{"compound": "GeCTe4", "space_group": "Cc", "method": "r2SCANh", "theoretical E_gap [eV]": 0.9}
{"compound": "monoclinic PbGeO2", "space_group": "Cm, No. 8", "method": "PBE0@PBE", "theoretical E_gap [eV]": 3.0}
{"compound": "orthorhombic SiO2 (silica)", "space_group": "C2221, No. 20", "system": "-4.5% biaxial strain in (100), no Poisson relaxation", "method": "DFT-HSE06", "theoretical E_gap [eV]": 7.6, "experiment": "unstrained SiO2 (amorphous, fused silica): band gap = 8.9 eV"}
{"compound": "orthorhombic MnPO4 (manganese(III) phosphate)", "space_group": "Cmcm, No. 63", "system": "under biaxial strain of -1% in the (001) plane", "method": "DFT-PBE", "theoretical E_gap [eV]": 0.0}
{"compound": "orthorhombic MgScGe2", "space_group": "Amm2, No. 38", "system": "under biaxial strain of -1.6% in the (001) plane", "method": "DFT (LDA)", "theoretical E_gap [eV]": 0.0}
{"compound": "SiP2O7", "space_group": "P63/m", "system": "+2% biaxial strain in the (0001) plane, other dimensions held", "method": "HSE06@PBE", "theoretical E_gap [eV]": 7.9}
{"compound": "sinoite (disilicon dinitride oxide)", "system": "under biaxial strain of -2% in the (001) plane", "method": "HSE06@PBE", "theoretical E_gap [eV]": 7.0}
{"compound": "orthorhombic Nb5Ga13", "space_group": "Cmmm, No. 65", "system": "uniaxial strain ε = -2% along [001]", "method": "DFT-PBE", "theoretical E_gap [eV]": 0.0}
{"compound": "TaNbW2S8", "space_group": "P1", "method": "DFT-r2SCAN", "theoretical E_gap [eV]": 0.0}
{"compound": "tetragonal NaLaSn2O6", "space_group": "P4/mmm, No. 123", "method": "DFT-PBE", "theoretical E_gap [eV]": 1.7}
{"compound": "Ta3Al5", "space_group": "Pmmm", "system": "-1% biaxial strain in the (001) plane", "method": "DFT-PBE", "theoretical E_gap [eV]": 0.0}
{"compound": "Sc2Ge2S5", "system": "2D slab", "method": "DFT (LDA)", "theoretical E_gap [eV]": 0.9}